(101) surface of α-cristobalite SiO₂ with 4.9 Q³ silanols/nm², band of the O-H stretch of weakly hydrogen-bonded OH bonded to Si (one mode per cell) at the reacting site before the step O-HfCl3* + iPrOH → O-HfCl2(OiPr)* + HCl (earlier: HfCl4 binds at O-H and loses Cl as HCl), simulation cell of 1.6 nm² by rev-vdW-DF2 (remark: such values missed their lab check in r2SCAN+rVV10) -> harmonic wavenumber 3642 cm-1